At the PET-OMat-S+D3(BJ) (machine-learned potential) level, a (010) slab of MgCdSe2 (magnesium cadmium selenide) (space group Cm) (8.5 Å film) shows an E_surf of 0.54 J/m2.
According to SevenNet-l3i5 (machine-learned potential), the (11-20) surface of In3GaAsSb3 (space group R3m) (4.5 Å film) has an E_surf of 0.29 J/m2.
According to r2SCAN meta-GGA, a (111) slab of WMo intermetallic (space group Fd-3m) (3.6 Å film) has an E_surf of 3.69 J/m2.
According to PET-OMAD-S (machine-learned potential), a (010) slab of ScHf2Zr3N6 (scandium hafnium zirconium nitride) (space group C2/m) (14.4 Å film) has an E_surf of 3.05 J/m2.